Calculated properties

InGa₂As₃ (Imm2, #44), (010) facet, slab thickness = 6.2 Å
functional: HSE03
valence band maximum below the vacuum level: 5.29 eV

InAlO₃ (Cc, #9), (010) facet, slab thickness = 9.2 Å
functional: PBE
valence band maximum below the vacuum level: 6.56 eV

wurtzite GaSb (P63mc), (10-10) surface, 7.5 Å film
functional: PBE+D3(BJ)
valence band maximum below the vacuum level: 4.52 eV
lab value: GaSb (F-43m): ionisation energy 4.8 eV (photoemission threshold)

W₂MoTe₃SSe₂, 2D form
functional: WC
remark: doubtful
valence band maximum below the vacuum level: 4.88 eV

Sc3AlN4 (C2/m), (010) surface, 4.6 Å film
functional: HSEsol
valence band maximum below the vacuum level: 4.00 eV

SnGeSb4Se8, sheet
functional: LDA
remark: doubtful
valence band maximum below the vacuum level: 5.52 eV

beta-TeO₂ (Pbca, #61), 2D form, layer count 1
functional: HSE06@PBE
valence band maximum below the vacuum level: 6.74 eV

α-ZrNBr, 2D form, 3-layer
functional: HSE06@PBE
valence band maximum below the vacuum level: 7.04 eV

YSc2In2N5 (I4mm), (110) surface, 9.4 Å film
functional: revTPSS
valence band maximum below the vacuum level: 3.79 eV

cubic AlSb, (110) facet, slab thickness = 8.7 Å
functional: HSE06
valence band maximum below the vacuum level: 5.31 eV
lab value: ionisation energy 5.15 eV (single crystal, (110) face, photoelectric threshold)

chalcopyrite CuAlTe₂, (110) facet, slab thickness = 6.5 Å
functional: PBE
valence band maximum below the vacuum level: 5.14 eV

LiSi₂N₃ (Cmc2₁, #36), (110) facet, slab thickness = 4.6 Å
functional: WC
valence band maximum below the vacuum level: 5.19 eV

InAl4P5 (R3m), (11-20) surface, 5.9 Å film
functional: PBEsol
valence band maximum below the vacuum level: 5.56 eV

AuInSeTe (R3m, #160), (112̄0) facet, slab thickness = 6.8 Å
functional: PBE
valence band maximum below the vacuum level: 4.89 eV

CdCl₂ (R3̄m, #166), 2D form, 5-layer
functional: r2SCAN+D4
valence band maximum below the vacuum level: 8.32 eV

Na₃I₂Br (P6̄m2, #187), (112̄0) facet, slab thickness = 8.6 Å
functional: r2SCAN+D4
valence band maximum below the vacuum level: 6.48 eV